{"compound": "HgSiCSe", "space_group": "#160", "system": "freestanding sheet, 2-layer slab", "method": "PBE+D3(BJ)", "cleavage energy [J/m²]": 0.44}
{"compound": "CdGeBr6", "space_group": "#146", "system": "freestanding sheet, 3-layer slab", "method": "SevenNet-0+D3(BJ) (machine-learned potential)", "cleavage energy [J/m²]": 0.16}